DFT results

1. 4H-lead diiodide: r2SCAN+rVV10 formation energy -0.73 eV/atom; vs lab value: PbI2 (trigonal, P-3m1): formation enthalpy = -175.5 kJ/mol, or -0.6063 eV/atom (298 K)
2. Gd3AcV4O16 (space group C222): r²SCAN formation energy -3.25 eV/atom
3. Sr5IrAu (space group C2/c): r²SCAN formation energy -0.32 eV/atom
4. Li3BiMg2O6 (space group C2/m): r²SCAN formation energy -2.11 eV/atom
5. Ca4IrGa (space group C2/c): r²SCAN formation energy -0.39 eV/atom
6. TlFeW2O8 (space group P-3m1): r2SCAN+U formation energy -1.93 eV/atom
7. Gd4Si3S12 (space group R3c): r²SCAN formation energy -1.61 eV/atom
8. Hf3MnRu4 (space group P4/mmm): r²SCAN formation energy -0.65 eV/atom
9. Ca2ZnIn2 (space group C2/m): r²SCAN formation energy -0.48 eV/atom
10. Cs3Rb2UO6 (space group C2/m): r²SCAN formation energy -2.15 eV/atom
11. KSr3Cu4Cl12 (space group R32): r2SCAN+U+rVV10 formation energy -1.71 eV/atom
12. MnAs2Te4 (space group C2/m): r2SCAN+rVV10 formation energy -0.14 eV/atom
13. Hg3SnSe2F6 (space group P-3m1): r2SCAN+rVV10 formation energy -1.69 eV/atom
14. iodine heptafluoride (IF7) (space group Aea2): r2SCAN+rVV10 formation energy -1.47 eV/atom
15. SrMnAsF (space group P4/nmm): r²SCAN formation energy -2.23 eV/atom
16. Ca2Pd4CuSb3 (space group P-4m2): r²SCAN formation energy -0.70 eV/atom
17. La2Rh2Ag (space group P4/mbm): r²SCAN formation energy -0.60 eV/atom
18. mercuric sulfide (HgS) (space group Pm-3n): r2SCAN+rVV10 formation energy -0.07 eV/atom; vs lab value: HgS (cinnabar, P3121): formation enthalpy = -13.9 kcal/mol, or -0.301 eV/atom (298 K)
19. Sr2Pb7O16 (space group R-3): r²SCAN formation energy -1.36 eV/atom
20. CeHgI6 (space group P-31m): r2SCAN+rVV10 formation energy -0.89 eV/atom
21. Ti12ZnAl3 (space group P4/mmm): r²SCAN formation energy -0.23 eV/atom
22. Ti4CoGa (space group P4/mcc): r²SCAN formation energy -0.26 eV/atom
23. Y2Zr (space group C2/m): r²SCAN formation energy 0.09 eV/atom
24. K4PuO5 (space group P-1): r2SCAN+U formation energy -2.19 eV/atom